{"formula": "NbV5C3", "sg": "C2/m", "case": "(20-1) surface plane", "xc": "r2SCAN+rVV10", "surface energy [J/m²]": 3.3}